DFT results

| crystal | symmetry | case | method | remark | result |
|---|---|---|---|---|---|
| tetragonal CuBa2TeO6 | I4/mmm, No. 139 | - | HSE06 | - | formation energy -1.85 eV per atom |
| tetragonal ordered In0.5Ga0.25Al0.25Sb | P-4m2, No. 115 | - | BEEF-vdW | - | bulk modulus 39 GPa |
| orthorhombic ordered In0.75Al0.25As0.25Sb0.75 | Amm2, No. 38 | - | PET-MAD-S 1.6 (machine-learned potential) | - | elastic Debye temperature 211.1 K |
| cubic TaAlPb2O6 | Fm-3m, No. 225 | - | HSE06 | - | density 9.910 g/cm³; mean distance to the nearest neighbour 2.105 Å; lattice constant a 7.838 Å; mean distance from the Pb site to its 12 nearest neighbours 2.771 Å |
| orthorhombic CoTa2P | Amm2, No. 38 | - | PBEsol | without LO-TO splitting | highest zone-center phonon frequency 443 cm⁻¹ |
| trigonal In2LaNC2 | P-3m1, No. 164 | - | RPA@r2SCAN | doubtful: it includes the strain energy of another functional's geometry | formation energy 0.66 eV per atom |
| trigonal Hf2C | P-3m1, No. 164 | - | PET-OMAD-S (machine-learned potential) | - | volume 16.2 Å³ per atom |
| orthorhombic PdKRbBr4 | Pmmm, No. 47 | - | LDA | doubtful: it includes the strain energy of another functional's geometry | formation energy -1.39 eV per atom |
| orthorhombic ordered Ba0.25Sr0.5Ca0.25Se | Cmmm, No. 65 | - | r2SCAN | - | static dielectric constant 11.2 |
| orthorhombic CuLa3Ge3 | Imm2, No. 44 | (001)-plane biaxial strain: -3% | MACE-MPA-0 (machine-learned potential) | - | lowest optical phonon at the zone centre (negative if imaginary) 45.58 cm⁻¹ |
| Y3IrAg2 | P-3m1 | - | HSE06 | - | elastic constant C33 136.5 GPa; elastic constant C44 35.30 GPa; Poisson's ratio (Hill average) 0.327; longitudinal speed of sound in a polycrystal 4.009 km/s; transverse speed of sound in a polycrystal 2.030 km/s; elastic Debye temperature 240.4 K |
| tetragonal W2VZr | P4/mmm, No. 123 | fixed NbVW2 cell | PBEsol | without LO-TO splitting | highest zone-center phonon frequency 324 cm⁻¹ |
| rhombohedral Sc2NS | R3m, No. 160 | - | HSE06 | - | lowest optical phonon at the zone centre (negative if imaginary) 224.0 cm⁻¹ |
| cubic AlZnCuAg | F-43m, No. 216 | - | mBEEF | - | density of states within about 0.2 eV of the Fermi level 0.171 states/eV per atom; mean Fermi velocity 15.07 10⁵ m/s |
| cubic AuNi4Sc | F-43m, No. 216 | +3.6% uniaxial deformation along [111] | HSE06 | without LO-TO splitting | highest zone-center phonon frequency 351 cm⁻¹ |
| tetragonal MoNbV2 | P4/mmm, No. 123 | fixed V2NbFe cell | r2SCAN | without LO-TO splitting | highest zone-center phonon frequency 300 cm⁻¹ |